When Al3Au4Ca2In (P-4m2) is calculated with DFT (r2SCAN), the ε_2^inter(0.5 eV) is 119, the ε_2^inter(0.75 eV) is 71, the ε_2^inter(1 eV) is 35, the ε_2^inter(1.25 eV) is 22, the ε_2^inter(1.5 eV) is 17 and the ε_2^inter(2 eV) is 16.
When Y3RhIr2Zn3 (P-62m) is calculated with DFT (r2SCAN), the ε_1 at 633 nm is -2.0 and the imaginary permittivity ε″ at 633 nm is 21.